At the LAK ΔSCF on r2SCAN geometries level, an In atom (with a share of the trapped electrons; neighbours O at 2.12, 2.27 and 2.35 Å; nearest metal Zn at 3.06 Å; 4.08 Å from the defect) at interstitial H (charge -1; as a hydroxyl; nearest metals Ga at 2.4 Å, Zn at 2.8 Å, In at 2.9 Å, Ga at 3.0 Å and Ga at 3.2 Å) in low-density non-crystalline InGaZnO$_4$ (mass density 5.24 g/cm³) (remark: not checked against measurements; a learned potential made the glass; it may ionize in a larger cell; metals trap two of the electrons, and in HSE06 such forms are almost never as stable as charge +1; includes a lasting rearrangement of the glass; without the cell's charged background, about 0.2 eV higher per unit of positive charge) shows an E$_B$(In 3d) − ⟨E$_B$(In 3d, defect-free film)⟩ of -0.91 eV.
According to PBEsol ΔSCF on HSE06 geometries, an In atom (bonded to 5 O at 2.04 to 2.30 Å; 2.8 Å from the defect's centre; 2.4 Å into the amorphous InGa3Zn2O8 from the interface) at an O vacancy with added 2 H (charge +2; 0.9 Å into the amorphous InGa3Zn2O8 from the interface) in a stack of amorphous Al2O3 on amorphous InGa3Zn2O8 (remark: atoms' shifts narrowly missed their lab check; one small model of the interface; includes a wider rearrangement of the stack) has a defect-induced shift in the In 3d binding energy of the same atom of 0.36 eV, an initial-state In 3d binding energy shift relative to the same atom in the defect-free structure of 0.40 eV and a core-hole screening contribution to the In 3d shift with respect to the same atom in the absence of the defect of -0.04 eV.
At the HSE06 ΔSCF on r2SCAN geometries level, an In atom (with a share of the trapped electrons; neighbours O at 2.05, 2.10, 2.16 and 2.28 Å; nearest metal In at 2.77 Å; 5.5 Å from the defect) at interstitial H (charge -1; as a hydroxyl; nearest metals In at 2.5 Å, In at 2.6 Å, In at 2.8 Å, In at 2.8 Å and Zn at 3.4 Å) in amorphous 10:1:1 indium-gallium-zinc oxide (remark: not checked against measurements; a learned potential made the glass; it may ionize in a larger cell; metals trap two of the electrons, and in HSE06 such forms are almost never as stable as charge +1; without the cell's charged background, about 0.2 eV higher per unit of positive charge) shows an E$_B$(In 3d) − ⟨E$_B$(In 3d, defect-free film)⟩ of -1.05 eV.
At the r2SCAN ΔSCF level, an In atom (neighbours O at 2.13, 2.24, 2.24, 2.24 and 2.36 Å; H at 1.78 Å; nearest metal In at 3.16 Å; 1.78 Å from the defect) at an O vacancy holding two H (charge 0; as two H on metals; the missing O was bonded to 4 In; nearest metals In at 1.8 Å, In at 2.4 Å, In at 2.5 Å, In at 3.1 Å and In at 3.7 Å) in amorphous In2O3 (remark: not checked against measurements; a learned potential made the glass) shows an E$_B$(In 3d) − ⟨E$_B$(In 3d, defect-free film)⟩ of -0.30 eV.